[HSEsol] monoclinic FeAsO4, Ni atom occupying a Fe lattice site (Ni_Fe), substitution level 1/8 (remark: not the ground state; doubtful: a missing or small moment may come from starting with too little spin, or none): net spin moment of the cell = 36 μB
[DFT (r2SCAN)] Ti3PtSi4 (Pm, no. 6), neutral Pt-site vacancy (V_Pt), calculated in a cell of 32 atoms: mean outward shift of the defect site's first shell of neighbours = -0.152 Å, largest shift of a host atom = 0.564 Å
[rMS-RPBEl] beta-Na2ThF6, Cl atom occupying a F lattice site (Cl_F) (3-fold site), substitution level 1/18: calculated widest gap near the Fermi level = 6.051 eV, calculated gap between filled and empty levels = 6.051 eV
[HSE06+BSE] BaSrSi (F-43m, no. 216), (1 1 0) surface plane, film thickness 5.5 Å: binding energy of the lowest direct exciton = 0.420 eV, energy of the lowest bright exciton = 0.326 eV
[hybrid DFT (HSE06)] KLi2AcBi2 (P-3m1, no. 164), Zn atom occupying a Li lattice site (Zn_Li), substitution level 1/8 (remark: doubtful: it includes the strain energy of another functional's geometry): substitution energy = 1.2 eV
[PET-OMat-S (machine-learned potential)] MnIr3 (P6_3/mmc, no. 194) (remark: not the ground state): energy of formation = -0.2 eV per atom
[HISS] MgBe2Te3 (Cc, no. 9), (0 1 0) surface plane, film thickness 6.3 Å (remark: doubtful: it includes the strain energy of another functional's geometry): surface energy = 0.4 J/m²
[PBEsol+D3(BJ)] Be3CdZn3S7 (R3m, no. 160), neutral interstitial Li atom (Li_i), calculated in a cell of 42 atoms (remark: doubtful): net spin moment of the cell = 0.000 μB, largest spin moment on one atom = 0.000 μB
[PBEsol+DMFT] VAlO3 (P21/m), (001) surface, 14.0 Å film (remark: not the ground state): calculated band gap = 1.8 eV
[DFT (r2SCAN)] Y3IrNi2Al3 (P-62m, no. 189): energy of formation = -0.7 eV per atom
[PET-OMat-S (machine-learned potential)] Sc2Ni3Zn (P63/mmc), (10-10) surface, 4.3 Å film: surface energy = 1.6 J/m²
[hybrid DFT (HSE06)] ZrRuPdGa (I-4m2), (100) surface, 6.3 Å film: calculated band gap = 0.0 eV